Within r²SCAN+U, Co2YBaO5 in P1, #1 is found to have a c_V(298 K) of 0.440 J/(g K).

Ag2VO2(PO4) in C2/m was studied in r2SCAN meta-GGA, where its percentage lattice strain Δa/a at 1% volume dilatation equals 0.56, its percent change in lattice parameter b per 1% change in volume equals 0.11 and its linear strain along c (%) per 1% increase in volume equals 0.32.

Within r2SCAN meta-GGA, SnLaSbO6 in P312, #149 (at 300 K) is found to have an upper cut-off frequency enclosing 50% of the integrated spectral thermal conductivity κ(ω) for 100 nm grains of 80 cm-1 and an upper cut-off frequency enclosing 90% of the integrated spectral thermal conductivity κ(ω) for 100 nm grains of 271 cm-1.

Within r2SCAN meta-GGA, magnesiotaaffeite-2N'2S (Al8BeMg3O16) is found to have a mean on-site interatomic force constant (IFC) for Mg of 219 N/m, a mean on-site interatomic force constant (IFC) for Be of 273 N/m, a mean on-site interatomic force constant (IFC) for Al of 353 N/m and a mean on-site interatomic force constant (IFC) for O of 287 N/m.